First-principles data

DFT (r2SCAN) predicts that Ti4PbSn [Amm2] has a volume of 18.6 Å^3/atom. hybrid DFT (HSE06) predicts that a neutral Ar interstitial in ScHfSb [P4/nmm] (24-atom cell) has a DOS near E<sub>F</sub> (about ±0.4 eV) of 0.530 states/eV per atom. DFT (r2SCAN) predicts that CoRu<sub>5</sub>Mo [No. 156] (remark: doubtful) has a B<sub>0</sub> of 293 GPa. HSE12 predicts that the WV<sub>2</sub>(10-10) surface [No. 194] (film thickness 8.5 Å) has a DOS near E<sub>F</sub> (about ±0.2 eV) of 0.474 states/eV per atom. DFT (LDA) gives B<sub>i</sub><sup>×</sup> in CuTaGe<sub>2</sub> [No. 129] (cell size N<sub>atoms</sub> = 32) a DOS near E<sub>F</sub> (about ±0.4 eV) of 0.287 states/eV per atom. r2SCAN+SOC predicts that v<sub>K</sub><sup>×</sup> in RuKO<sub>3</sub> [No. 148] (cell size N<sub>atoms</sub> = 70) (remark: doubtful: the cells may differ in a second way, such as a distortion that only some of them made, so their differences needn't come from the stated change) has a DOS near E<sub>F</sub> (about ±0.4 eV) of 0.355 states/eV per atom. hybrid DFT (HSE06) predicts that the (10-10) surface of BaMnP2S8 [P-3] (10.0 Å film) has a magnetic moment of 0.25 μB/atom. hybrid DFT (HSE06) predicts that Hf3ZrO8 [Pm] has an energy at which optical absorption first reaches 10 per micrometre of 6.183 eV, a R at 589 nm of 15.05 %, an index of refraction n for 589 nm light of 2.268, a k (589 nm) of 0.000, an index of refraction n for 193 nm light of 3.051 and a k (193 nm) of 0.243.